Calculated properties

With r2SCAN+rVV10, we obtain for PbSnSe2 [P21/m] a volume per atom of 27.6 Å³/atom.

With r²SCAN, we obtain for Al4As3N [Pm-3m] (in the unit cell of Ga4As3N) an average nearest-neighbor distance of 2.564 Å and an average distance from the Al site to its 6 nearest neighbors of 2.564 Å.

With PET-OMat-S (machine-learned potential), we obtain for t-ZrO2 ([001], [110] shear strain component = +0.75%) a strain-induced change in total energy of 0.048 meV atom⁻¹ and a σ_shear of 0.155 GPa.

With PBEsol+SOC, we obtain for Ti4CoCu8Al3 [P4/mmm] a net spin moment of 0.23 μ_B/atom.

With MACE-MPA-0 (machine-learned potential), we obtain for La4Pb2O [I4/mmm] (remark: without LO-TO splitting) an ω_max(Γ) of 268 cm⁻¹.

Calculations on a 2D sheet of WSeTe with r²SCAN yield a calculated bandgap of 1.42 eV.

With r2SCAN-L, we obtain for Ta2Pt3S4Se6 [P3m1] (remark: doubtful: it includes the strain energy of another functional's geometry) a formation energy of -0.63 eV atom⁻¹.

With r²SCAN, we obtain for FeCo3Pd4Ni6 [Pm] a volume per atom of 12.2 Å³/atom.